| Formula | System | Theory | Remark | Shortest Cl–Sc bond length between adsorbate and surface [Å] | Longest Al–Cl bond in the adsorbed species [Å] |
|---|---|---|---|---|---|
| AlCl3 adsorbed on the mixed aluminum/scandium-terminated (111) face of Al3Sc already covered with 4.3 N(CH3)2 species per square nanometer | 1.16 nm² cell | rev-vdW-DF2 | the layer rearranges into a higher form than its reference, and a lower one may exist | 2.88 | 2.21 |